At the ωB97M-V/SMD//B3LYP-D4 with no outer waters level, [Ag(C₅H₇O₂)(H₂O)] in aqueous solution (linear, singlet, ligand bound by 1 C; ligand, in any protonation state: acetylacetonate) shows a Wiberg bond order from Ag to the ligand's C of 0.27 and a Wiberg bond order from Ag to water of 0.17.